{"compound": "gaseous Mg(NEtMe)2⁺", "system": "doublet, cation of: bis(ethylmethylamido)magnesium", "method": "ωB97X-D3(BJ)", "Hirshfeld charge of the magnesium atom [e]": 0.65, "least positive Hirshfeld charge on one ethylmethylamido ligand [e]": -0.13, "most positive Hirshfeld charge on one ethylmethylamido ligand [e]": 0.48, "Hirshfeld spin population ρ_spin(Mg)": 0.03, "lowest Hirshfeld spin population on one ethylmethylamido ligand": 0.02, "highest Hirshfeld spin population on one ethylmethylamido ligand": 0.96}
{"compound": "gaseous MgCp(tBu)⁻", "system": "doublet, anion of: (tert-butyl)(cyclopentadienyl)magnesium", "method": "ωB97X-D3(BJ)", "remark": "the ion is at best metastable", "Hirshfeld charge of the magnesium atom [e]": 0.13, "cyclopentadienyl Hirshfeld charge q(Cp) [e]": -0.56, "total Hirshfeld charge of the C(CH₃)₃ moiety [e]": -0.56, "Hirshfeld spin population ρ_spin(Mg)": 0.65, "Hirshfeld α − β electron population of the cyclopentadienyl ligand": 0.17, "Hirshfeld spin population of the tBu ligand": 0.19}